First-principles data

HfO2 (Pca21), N on O's site next to Sc on Hf's site, charge +2, at a 3-fold site of O, C1 symmetry, atom: the defect's N, with 2 O, 1 Sc and 1 Hf as neighbours
functional: DFT (r2SCAN)
largest principal self-force constant with all other atoms frozen: 32.3 eV/Å²
intermediate principal value of the onsite force-constant tensor Φ$_{ii}$ (all other atoms clamped): 16.3 eV/Å²
smallest eigenvalue of the on-site force-constant matrix with all other atoms held fixed: 15.3 eV/Å²

3C-SiC (F-43m), B on Si's site next to C on Si's site, 3C polytype, charge 0, Cs symmetry, atom: the defect's B, with 3 C as neighbours
functional: DFT (r2SCAN)
largest principal self-force constant with all other atoms frozen: 22.2 eV/Å²
intermediate principal value of the onsite force-constant tensor Φ$_{ii}$ (all other atoms clamped): 21.9 eV/Å²
smallest eigenvalue of the on-site force-constant matrix with all other atoms held fixed: 11.4 eV/Å²

GaN, defect pair of a N self-interstitial and an Al-on-Ga substitution, charge +3, C3v symmetry, atom: the defect's Al, with 5 N and 3 Ga as neighbours
functional: DFT (r2SCAN)
largest principal self-force constant with all other atoms frozen: 24.5 eV/Å²
intermediate principal value of the onsite force-constant tensor Φ$_{ii}$ (all other atoms clamped): 24.5 eV/Å²
smallest eigenvalue of the on-site force-constant matrix with all other atoms held fixed: 14.5 eV/Å²